SrZrO3 (perovskite, 8 f.u.) with Ta-for-Zr substitution (×2) and Sr vacancy (×1), lowest-energy configuration found, zero stress, space group P1, pseudocubic axes with a ≤ b ≤ c by PBEsol on r²SCAN+rVV10 geometries (remark: this method missed its lab check) => clamped-ion permittivity ε∞,a 4.72, optical dielectric constant along the b axis 4.70, ε∞ along c 4.78
perovskite SrZrO3:Mg,La (1 Mg_Zr + 2 La_Sr per 8 f.u.), lowest-energy configuration found, zero stress, space group P1, pseudocubic axes with a ≤ b ≤ c by LDA (remark: the same calculation in PBEsol on the r2SCAN+rVV10 structure missed its lab check) => clamped-ion permittivity ε∞,a 4.62, optical dielectric constant along the b axis 4.68, ε∞ along c 4.69